First-principles data

r²SCAN+rVV10 predicts that the (100) TeSeO4 surface (P21) has an IP of 7.66 eV.
r²SCAN+rVV10 predicts that the (011) Mg2In12Sn10PTe23 surface (Imm2) has a specific surface energy of 0.41 J m⁻².
HSE06 gives Ag4BeAl2Si3O12 (P-42c) a magnetic moment of 0.00 Bohr magnetons per atom.
r2SCAN predicts that SrLa2Pd3S4 (I-42d) has a formation energy per atom of -1.49 eV atom⁻¹.
r2SCAN gives LaAg2Cd8In (I41/amd) an atomic volume of 21.9 Å³/atom.
r²SCAN+rVV10 gives Cs2WO4 (cesium tungstate) (C2) a volumetric mass density of 5.32 g/cc and an atomization energy per atom of 5.42 eV atom⁻¹.
r2SCAN predicts that GaN (gallium nitride) (Pbca) has a volumetric mass density of 6.05 g/cc, an energy relative to competing phases of 20 meV/atom and an atomization energy per atom of 4.45 eV atom⁻¹. Measurements on GaN (wurtzite, P63mc) find a density of 6.15 g/cm³ and a cohesive energy of 4.53 eV per atom.
r2SCAN predicts that Mg3HfTi5O3N6 (I4mm) has a modulus of elasticity in shear of 172 GPa and an elastic modulus of 414 GPa.